HSE12 run on In₃Al₃Mg₂ (C222, #21) finished: incompressibility = 52 GPa
GGA-PBEsol run on GaAlAg₂S₄ (I4̄, #82) finished: incompressibility = 74 GPa
GGA-PBEsol run on Rh₂NbTi₅ (P4̄m2, #115) finished: incompressibility = 171 GPa
PET-OMat-S (machine-learned potential) run on SnMgAsP (I2₁2₁2₁, #24) finished: incompressibility = 49 GPa
PET-OMat-S (machine-learned potential) run on PtMgCaGe₂ (I4̄m2, #119) finished: incompressibility = 74 GPa
PET-OMat-S (machine-learned potential) run on Al₂In₄AsSb₅ (P3m1, #156) finished: incompressibility = 43 GPa
HSE06+D3(BJ) run on Nb₂HfTe₆ (P3̄1m, #162) finished: incompressibility = 53 GPa
r²SCAN run on Be₂MgN₂ (P3̄m1, #164) finished: incompressibility = 198 GPa
GGA-PBEsol run on Mg₂RaS₂O (Immm, #71) finished: incompressibility = 63 GPa
PET-MAD-S 1.6 (machine-learned potential) run on Al₄GaPAs₄ (Imm2, #44) finished: incompressibility = 69 GPa
r²SCAN run on CuTaHf (P4/nmm, #129) finished: incompressibility = 152 GPa
HSE run on CuAlI4 (I-4) finished: incompressibility = 6 GPa
GGA-PBEsol run on Mg2Zn2STe3 (Pmm2) finished: incompressibility = 47 GPa
HSE run on PbPd₂Mn (Fm3̄m, #225) finished: incompressibility = 111 GPa
PET-MAD-S 1.6 (machine-learned potential) run on In₃AlSi₂S₂ (C2, #5) finished: incompressibility = 58 GPa
GGA-PBEsol run on Zr₂HfSc (P4/mmm, #123) finished: incompressibility = 89 GPa